Calculated properties

- Al on Si's site with added H near the interface of SiO2 on the polar faces of 4H-SiC, 5.9 Å into the 4H-SiC from interface 1, the Si face, (0001), of 4H-SiC against SiO2: DFT-HSE06 (remark: one site in one model; not checked against measurements) hydrogen binding energy (> 0 if bound) relative to the interstitial 7.0 Å within 4H-SiC, EF at the VBM of 4H-SiC 0.55 eV, binding energy (positive if bound) relative to interstitial H 7.0 Å into the 4H-SiC, Fermi level at mid-gap of 4H-SiC 1.10 eV, energy to release H into an interstitial site 7.0 Å into 4H-SiC, Fermi level at the 4H-SiC conduction-band minimum -1.58 eV
- wurtzite gallium(III) nitride, substitutional beryllium on the gallium site neighboring a gallium-site vacancy, lowest formation energy configuration for each q: DFT-HSE06 (remark: the pair may not be bound; not checked against measurements) CTL (-2/-3) referenced to the valence band edge, cell volume changed hydrostatically by -1.5% 2.222 eV, CTL (-2/-3) referenced to the valence band edge, cell volume changed hydrostatically by +1.5% 2.183 eV, ε(-2/-3) − E_VBM at -2% biaxial (001) strain 2.214 eV, ε(-2/-3) − E_VBM at +2% biaxial (001) strain 2.047 eV, Fermi level above EV at which the stable charge state changes between -2 and -3, for the lowest-energy defect orientation at -1% strain under uniaxial stress along [100] 2.166 eV, Fermi level above EV at which the stable charge state changes between -2 and -3, for the lowest-energy defect orientation at +1% strain under uniaxial stress along [100] 2.172 eV